{"compound": "cubic TaIrCo₄", "space_group": "F4̄3m", "method": "LDA", "net spin moment [μB/atom]": 0.81}
{"compound": "tetragonal TiPd₅Si₄", "space_group": "P4/mmm", "system": "cell parameters taken from TiRu₅Si₄", "method": "LDA", "net spin moment [μB/atom]": 0.00}
{"compound": "rhombohedral MnCo₂Al₄", "space_group": "R3̄m", "method": "LDA+SOC", "remark": "not the ground state", "net spin moment [μB/atom]": 0.42}
{"compound": "cubic ZrTiZn₄", "space_group": "F4̄3m", "method": "BEEF-vdW", "net spin moment [μB/atom]": 0.40}